DFT results

Crystal	Case	Theory	Remark	Result
low-density amorphous structure of InGaZnO4 at 5.53 grams per cubic centimetre	O atom (bonded to 1 In, 2 Ga and 1 Zn; to 1 In and 2 Ga without the defect; 3.09 Å from the defect) at interstitial H (charge -1; as a hydroxyl; nearest metals Ga at 2.4 Å, In at 2.8 Å, In at 2.8 Å, Ga at 2.9 Å and Zn at 2.9 Å)	HSE06 on r2SCAN geometries	such values missed their lab check; a learned potential made the glass; it may ionize in a larger cell; metals trap two of the electrons, and in HSE06 such forms are almost never as stable as charge +1; includes a lasting rearrangement of the glass	¹⁷O C_Q -3.36 MHz
amorphous InGaZnO_x (In/Ga/Zn molar ratio 2/1/1)	O atom (bonded to 3 In and 1 Zn; 2.73 Å from the defect) at interstitial H (charge -1; as H on metal; nearest metals In at 1.7 Å, Zn at 2.3 Å, Ga at 3.0 Å, In at 3.4 Å and In at 3.4 Å)	HSE06 on r2SCAN geometries	such values missed their lab check; a learned potential made the glass; usually not the lowest form at this charge	¹⁷O C_Q 3.31 MHz
amorphous indium gallium oxide with an atomic In:Ga ratio of 1:1	O atom (bonded to 3 In and 1 Ga; 3.18 Å from the defect) at interstitial H (charge -1; as H on metal; nearest metals In at 1.8 Å, Ga at 2.1 Å, In at 2.3 Å, Ga at 3.3 Å and In at 3.4 Å)	r2SCAN	such values missed their lab check; a learned potential made the glass; usually not the lowest form at this charge	¹⁷O C_Q 2.60 MHz; asymmetry ηQ of the quadrupole coupling tensor 0.31
amorphous InGaZnO_x (In/Ga/Zn molar ratio 1/3/2)	O atom (bonded to 2 In and 1 Zn; 2.74 Å from the defect) at an O vacancy holding two H (charge 0; as two H on metals; the missing O was bonded to 2 Ga and 1 Zn; nearest metals Ga at 1.7 Å, Zn at 2.0 Å, Ga at 2.0 Å, Ga at 3.1 Å and In at 3.4 Å)	LAK on r2SCAN geometries	such values missed their lab check; a learned potential made the glass	¹⁷O C_Q -1.74 MHz
amorphous Ga2O3	O atom (bonded to 3 Ga; 3.71 Å from the defect) at an O vacancy holding two H (charge +2; as one H on metal and a hydroxyl; the missing O was bonded to 4 Ga; nearest metals Ga at 1.8 Å, Ga at 2.1 Å, Ga at 2.2 Å, Ga at 2.4 Å and Ga at 3.3 Å)	r2SCAN	such values missed their lab check; a learned potential made the glass	¹⁷O C_Q 6.09 MHz; asymmetry ηQ of the quadrupole coupling tensor 0.35